DFT results

Formula	Space group	Functional	Largest single-site spin moment (m_max) [μB]
MgNi2F8	#97	PBE+U	1.150